* NbMoAs2 (P-6m2), +1.2% shear, axes [1-100] and [11-20]: PBEsol DOS near E_F (about ±0.2 eV) 0.705 states/eV per atom, energy relative to the unstrained structure 0.480 meV/atom, shearing stress (τ) 0.796 GPa
* MgZnGeO4 (Imma), uniaxial strain ∥ [100]: -2%: rigid-ion Morse (force field) energy relative to the unstrained structure 3.695 meV/atom, uniaxial tensile stress (negative in compression) -5.797 GPa
* Cu4Mn4PAs3 (Amm2), biaxial ε_∥ = +2%, (001) plane: AM05 (remark: not the ground state) net spin moment 1.00 μ_B/atom
* InB3N2As2 (R3m), at 4 gigapascals: PET-OMat-S (machine-learned potential) volume per atom 12.3 Å³/atom